DFT results

Calculations on a Ca–F defect pair (Ca<sub>Y</sub>–F<sub>O</sub>) in C-type yttrium sesquioxide (charge +1, spin 1/2, on the Y site with 6 O at a mean 2.28 Å, about C1 symmetry, nucleus: Y with 6 O at 2.16 to 2.55 Å, 2.55 Å from the atom with the most spin) with r²SCAN on HSE06 geometries (remark: the isotropic part lacks core polarization) yield an isotropic ⁸⁹Y hyperfine coupling a of 8.27 MHz and an axial ⁸⁹Y hyperfine coupling b (A∥ = a + 2b) of -1.82 MHz.